Simulation summary

1. Tl2MgS2 [Ibam, #72]: r2SCAN+rVV10 computed least direct gap 1.76 eV
2. MgZn2N2 [C2/c]: r²SCAN computed least direct gap 1.10 eV
3. ZnInIO6 [P42nm, #102]: HSE computed least direct gap 2.45 eV
4. InAlO3 [P63/mmc, #194]: HSE computed least direct gap 4.44 eV